{"formula": "CsB2F7", "sg": "#1", "xc": "PBE", "ΔEf [eV atom⁻¹]": -2.95}
{"formula": "GaCrS3", "sg": "#62", "xc": "PBE", "ΔEf [eV atom⁻¹]": -0.71}
{"formula": "Tl7Fe2F11", "sg": "#6", "xc": "PBEsol", "ΔEf [eV atom⁻¹]": -1.72}
{"formula": "CsBiP2S6", "sg": "#2", "xc": "r²SCAN+rVV10", "ΔEf [eV atom⁻¹]": -0.64}
{"formula": "RbAlSb2", "sg": "P42/mnm", "xc": "r²SCAN+rVV10", "ΔEf [eV atom⁻¹]": -0.42}
{"formula": "Ag2Se", "sg": "#224", "xc": "PBE", "ΔEf [eV atom⁻¹]": -0.01, "measured": "Ag2Se (P212121): formation enthalpy -38 kJ/mol (298 K)"}
{"formula": "Rb3CrI5Cl", "sg": "#6", "xc": "r²SCAN+rVV10", "ΔEf [eV atom⁻¹]": -1.36}
{"formula": "NaEuSnBi", "sg": "Amm2", "xc": "r2SCAN", "ΔEf [eV atom⁻¹]": -0.55}